The (010) facet of Ag7 Cu2 (P-1) (9.6 Å film) was studied in DFT (PBEsol), where its work function equals 4.2 eV.
Within DFT (PBEsol), vanadium substituting for Mn in Co2 Fe1 Ga2 Ir2 Mn1 (P-4m2) (1 in 4) is found to have a density of states within about 0.4 eV of the Fermi level of 0.541 states/eV per atom, a spin polarisation near the Fermi level of 4.14 %, a net spin moment of the cell of 33.79 μB and a largest spin moment on one atom of 3.235 μB.
Within BEEF-vdW, Ru_Al in Ti2AlC MAX phase (P6_3/mmc) (1 in 8) (remark: doubtful: it includes the strain energy of another functional's geometry) is found to have a substitution energy of 1.3 eV.
Ta_Nb in A15 Nb3Ir (1 in 24) was studied in optB88-vdW, where its density of states within about 0.4 eV of the Fermi level equals 0.771 states/eV per atom.
Within r2SCAN meta-GGA, the (100) facet of As1 Te3 Y4 (I4/mmm) (15.0 Å film) is found to have a work function of 2.9 eV.
Within DFT (PBEsol), L12 TaCo3 is found to have a density of states within about 0.2 eV of the Fermi level of 0.956 states/eV per atom and a mean Fermi velocity of 2.622 10⁵ m/s.
The (11-20) facet of Au1 In2 Ni1 Pd1 (P3m1) (4.3 Å film) was studied in DFT (PBEsol), where its surface energy equals 1.1 J/m².
The (010) facet of Ag5 In2 Sn2 (P-1) (15.2 Å film) was studied in DFT (PBEsol), where its density of states within about 0.2 eV of the Fermi level equals 0.325 states/eV per atom.
Within DFT-LDA, neutral V_Si in Ga3 Ni1 Sc3 Si2 (P31m) (27-atom cell) is found to have a density of states within about 0.4 eV of the Fermi level of 0.456 states/eV per atom.
Neutral V_Hf (site 1 of 2) in As1 C2 Hf4 Sn1 (P-6m2) (32-atom cell) was studied in r2SCAN meta-GGA, where its mean outward shift of the defect site's first shell of neighbours equals 0.136 Å and its largest shift of a host atom equals 0.138 Å.
Within WC, the (001) facet of Al1 Cu2 (Cmcm) (8.5 Å film) is found to have a work function of 4.7 eV.
Within TASK, neutral Cu_i in Ni2 O6 Sr1 Te1 (R3) (40-atom cell) is found to have a net spin moment of the cell of 1.043 μB and a largest spin moment on one atom of 1.618 μB.
Within Stillinger-Weber (force field), Hg3Te2Se (Pm) is found to have a volume of 32 Å³ per atom.
Within SCAN+rVV10, a sheet of MgSb2F8 (C2/m) (2 layers) is found to have an electron affinity of 1.6 eV.
In_Cd (site 7 of 8) in ordered CdS0.125Se0.875 (P3m1) (1 in 24) was studied in r2SCAN meta-GGA, where its lattice constant a equals 4.329 Å, its lattice constant c equals 28.25 Å, its mean distance from the doped site to its 4 nearest neighbours equals 2.625 Å and its change in volume per atom equals 0.857 %.
The (100) facet of Fe1 La1 Sn3 (I4mm) (7.0 Å film) was studied in r2SCAN meta-GGA (remark: doubtful: it includes the strain energy of another functional's geometry), where its surface energy equals 0.6 J/m².
The (110) facet of Pd5 Zr3 (P4/mmm) (12.2 Å film) was studied in PET-MAD-S 1.6 (machine-learned potential), where its surface energy equals 1.6 J/m².
The (010) facet of Ga1 La2 Pt1 (P2_1/m) (6.5 Å film) was studied in r2SCAN meta-GGA, where its surface energy equals 1.0 J/m².
I_Te in Be1 Te4 Zn3 (P-43m) (1 in 16) was studied in HSE06 hybrid DFT (remark: doubtful: it includes the strain energy of another functional's geometry), where its substitution energy equals 2.1 eV.
Within TM, neutral Al_Pt (next to 2 Al, 1 Ge, 4 Pt and 4 Sc) in Al1 Ge1 Pt4 Sc2 (Amm2) (24-atom cell) is found to have a density of states within about 0.4 eV of the Fermi level of 0.342 states/eV per atom.
Pd1 Ti5 (P2/m) was studied in DFT (PBEsol), where its volume equals 16 Å³ per atom.
Neutral V_Nb (site 2 of 3) in Nb5 W2 (I4/mmm) (35-atom cell) was studied in r2SCAN meta-GGA, where its density of states within about 0.4 eV of the Fermi level equals 0.997 states/eV per atom.
Within r2SCAN+D3(BJ), RuPt4Pd (P4/mmm) is found to have a volume of 15 Å³ per atom.
Within DFT-LDA, MnPtSe4 (C2/m) (remark: not the ground state) is found to have a net moment of 0.5 μB per atom.